Computed values

According to HSE06 on r2SCAN geometries, a Ga atom (neighbours O at 1.84, 1.86, 1.86 and 1.87 Å; nearest metal In at 3.01 Å; 2.39 Å from the defect) at interstitial H (charge +1; as a hydroxyl; nearest metals Ga at 2.4 Å, Ga at 2.5 Å, In at 2.7 Å, Ga at 2.8 Å and In at 3.5 Å) in low-density amorphous InGaZnO4 (5.53 g/cm³) (remark: such values missed their lab check; a learned potential made the glass) has a ⁷¹Ga quadrupolar coupling constant C_Q of -17.4 MHz and a quadrupolar asymmetry parameter η_Q of 0.69.